First-principles data

Crystal & System & Theory & Remark & Result \\
\hline
Si(100)-(2×1), with one OH and one H on each dimer, and every OH on the same side of the row & reaction O-H* + Zr(NMe2)4 → O-Zr(NMe2)3* + HNMe2 (first ligand exchange), 1.18 nm² cell & r2SCAN+rVV10 & not checked against measurements & E(pre-reaction complex) − E(surface) − E(gas-phase reactant) -1.36 eV \\
hydroxylated α-cristobalite SiO$_2$(101) (single silanols, 4.9 OH/nm²) & reaction O-AlEt2* + N2H4 → O-AlEt(NHNH2)* + C2H6 (co-reactant's ligand exchange; following O-H* + AlEt3 → O-AlEt2* + C2H6; the grafted Al is bonded to one O and one OH of the surface), simulation cell of area 1.63 nm² & HSE06-D3(BJ)//r2SCAN+rVV10 with a CCSD(T) cluster correction & not checked against measurements; includes a rearrangement of the surface & E(pre-reaction complex) − E(surface) − E(gas-phase reactant) -1.19 eV \\
Si$_{0.5}$Ge$_{0.5}$(100)-2×1 capped with one Cl per dimer atom & etch step Cl(g) → Cl (on the site's own Si), with the surface's Ge-Si parted (the first reaction of Cl• near the Si-Si back bond of (*Ge)(*Si)SiCl2; once the site has reacted with 1 Cl2), cell area 1.22 nm² & r2SCAN+rVV10 & not checked against measurements; includes the strain of a crowded layer; one random arrangement of the alloy; without the halogen atom's spin-orbit coupling & E$_{ads}$ of the reactant prior to reaction (more negative = stronger binding) -0.36 eV; ΔE from the separated reactants to the product -2.43 eV \\
(0001) surface of fluorinated α-Al$_2$O$_3$, 10.2 F atoms/nm² & ligand transfer F* + HCOOH → HCOO* + HF, which hands HCOO to a top Al atom (originally bonded to 2 O and 2 F), cell area 1.37 nm² & RPBE//r2SCAN+rVV10 & not checked against measurements; the starting site has a lower form & E$_{ads}$ of the reactant prior to reaction (more negative = stronger binding) -0.87 eV; energy of the separated products relative to the separated reactants 0.25 eV; ΔE$_{rxn}$ (separated reactants → adsorbed products, before desorption) -0.07 eV; E$_{des}$ of the gaseous product 0.32 eV \\
diamond(100)-2×1 with two H per surface dimer, one on each atom & etch step (*C)2(*CH)CH + H(g) → (*C)(*CH)CH2 + *C• (H• breaking the C-C back bond), cell area 1.01 nm² & ωB97M-V//r2SCAN+rVV10 & not checked against measurements & E$_{ads}$ of the reactant prior to reaction (more negative = stronger binding) 0.07 eV; ΔE from the separated reactants to the product 0.76 eV \\
otherwise H-covered Ge(001)-2×1 & reaction GeH3C4H9(g) → GeH2C4H9* + H* (dissociative adsorption) at the two atoms of one dimer (bare Ge and bare Ge), 2.56 nm² cell & RPBE//r2SCAN+rVV10 & not checked against measurements & adsorption energy before reaction, E(adsorbed) − E(separated) 0.07 eV; ΔE$_{rxn}$ from the separated reactants to the product -0.92 eV \\
β-Si$_3$N$_4$(0001) surface with 6.0 NH$_2$ and 6.0 NH groups per nm² & etch step (*N)HfF3 + HCl(g) → *NH + HfClF3(g) (HCl breaking the last Hf-N back bond; once the site has reacted with 2 HF; Hf in place of the reacting Si atom; the site also has a dative bond to *NH2), cell area 1.50 nm² & r2SCAN+rVV10 & not checked against measurements; a proton is already shared or passed in the adsorbed state & E$_{ads}$ of the reactant prior to reaction (more negative = stronger binding) -1.12 eV \\
clean (2×2)-reconstructed InP(111)A surface & reaction AsH2C(CH3)3(g) → AsHC(CH3)3* + H* (dissociative adsorption; AsHC(CH3)3 goes to the In atom and H to the P atom) at two bonded surface atoms (bare In and bare P), surface supercell of 1.80 nm² & HSE06-D3(BJ)//r2SCAN+rVV10 & not checked against measurements & adsorption energy before reaction, E(adsorbed) − E(separated) -0.89 eV; ΔE$_{rxn}$ from the separated reactants to the product -1.14 eV \\
GaN(10-10) with NH$_2$ and H coadsorbed on all surface Ga and N sites, respectively (one per site) & reaction NH2* + HCOOH → O2CH* + NH3 (surface group's replacement), simulation cell of area 0.99 nm² & HSE06-D3(BJ)//r2SCAN+rVV10 & not checked against measurements & E(pre-reaction complex) − E(surface) − E(gas-phase reactant) -0.48 eV; E$_{rxn}$ (non-interacting reactants to non-interacting products) -0.57 eV; reaction energy ΔE at the best site sampled, with reactants and products at infinite separation -0.71 eV; energy of the adsorbed products relative to the separated reactants, prior to desorption -1.00 eV; gaseous product desorption energy 0.43 eV \\
HfF$_4$(100) slab & ligand transfer F* + TiCl4 → Cl* + TiFCl3, which hands Cl to a top Hf atom (originally bonded to 6 F; already with 1 Cl in place of as many F), cell area 1.52 nm² & ωB97M-V//r2SCAN+rVV10 & not checked against measurements & E$_{ads}$ of the reactant prior to reaction (more negative = stronger binding) -0.98 eV; energy of the separated products relative to the separated reactants 0.26 eV; ΔE$_{rxn}$ (separated reactants → adsorbed products, before desorption) -0.39 eV; E$_{des}$ of the gaseous product 0.65 eV \\
amorphous Ta$_2$O$_5$ with a surface OH concentration of 4.7 per nm² & reaction O-Zr(NMe2)3* + H2O → O-Zr(NMe2)2(OH)* + HNMe2 (co-reactant's ligand exchange; following O-H* + Zr(NMe2)4 → O-Zr(NMe2)3* + HNMe2; the grafted Zr is bonded to two O and one OH of the surface), surface supercell of 1.27 nm² & r2SCAN+rVV10 & not checked against measurements; one patch of a glass that a learned potential made; the reference surface relaxed to a lower form; the starting fragment isn't quite the equation's & adsorption energy before reaction, E(adsorbed) − E(separated) -0.79 eV; overall reaction energy at the best site found, separated reactants to separated products -0.69 eV \\
bare (001) face of tetragonal-phase SrTiO$_3$, terminated by a TiO$_2$ plane & etch step *TiF3 + HF(g) → *TiF3-F + H (on 1 O), where F is shared with Ti, Sr and Sr (HF splitting its H-F bond; once the site has reacted with 3 HF), cell area 1.21 nm² & HSE06-D3(BJ)//r2SCAN+rVV10 & not checked against measurements & E$_{ads}$ of the reactant prior to reaction (more negative = stronger binding) -0.91 eV \\
W(110)-(2×1)-O surface (0.5 ML, threefold hollow sites) & reaction InMe3 → InMe2* + Me* (dissociative adsorption), surface supercell of 1.13 nm² & RPBE//r2SCAN+rVV10 & not checked against measurements & adsorption energy before reaction, E(adsorbed) − E(separated) 0.44 eV; ΔE$_{rxn}$ from the separated reactants to the product -0.09 eV; reaction energy for the lowest-energy site found, from separated reactants to product -0.52 eV \\
β-ZrF$_4$(100) decorated with a single ZrF$_4$ unit & ligand transfer F* + B(CH3)3 → CH3* + BF(CH3)2, which hands CH3 to the added Zr atom (originally bonded to 6 F), cell area 1.54 nm² & rev-vdW-DF2//r2SCAN+rVV10 & not checked against measurements & E$_{ads}$ of the reactant prior to reaction (more negative = stronger binding) -0.20 eV; energy of the separated products relative to the separated reactants 0.88 eV; ΔE$_{rxn}$ (separated reactants → adsorbed products, before desorption) 0.34 eV; E$_{des}$ of the gaseous product 0.54 eV \\
hydroxylated monoclinic HfO2(-111), with 2.3 terminal OH and 2.3 bridging OH per nm² & reaction O-H* + PCl3 → O-PCl2* + HCl (first ligand exchange), 1.31 nm² cell & r2SCAN+rVV10 & not checked against measurements & E(pre-reaction complex) − E(surface) − E(gas-phase reactant) -0.93 eV; E$_{rxn}$ (non-interacting reactants to non-interacting products) -1.37 eV \\